DFT results

| Formula | Case | Theory | Remark | Result |
|---|---|---|---|---|
| clean (0001) facet of Ru | inhibitor layer of p-toluidine (bound by toluidine → C7H8N* + ½ H2), slab cell with a surface area of 1.57 nm² | optB88-vdW//r²SCAN+rVV10 | r2SCAN+rVV10 missed its lab check on layers' densities and losses | mean reaction energy of the molecules added between 0 and 0.6 per nm² -2.37 eV; mean reaction energy of the molecules added between 0.6 and 1.3 per nm² -2.24 eV; mean reaction energy of the molecules added between 1.3 and 1.9 per nm² -2.18 eV; mean reaction energy of the molecules added between 1.9 and 2.5 per nm² -0.24 eV |
| clean (110) facet of Mo | inhibitor layer of pyrrole (bound by pyrrole → C4H4N* + ½ H2), slab cell with a surface area of 1.54 nm² | optB88-vdW//r²SCAN+rVV10 | r2SCAN+rVV10 missed its lab check on layers' densities and losses | mean reaction energy of the molecules added between 0 and 0.7 per nm² -1.84 eV; mean reaction energy of the molecules added between 0.7 and 1.3 per nm² -1.90 eV; mean reaction energy of the molecules added between 1.3 and 2 per nm² -1.98 eV; mean reaction energy of the molecules added between 2 and 2.6 per nm² -1.84 eV; mean reaction energy of the molecules added between 2.6 and 3.3 per nm² -1.26 eV; mean reaction energy of the molecules added between 3.3 and 3.9 per nm² -0.56 eV |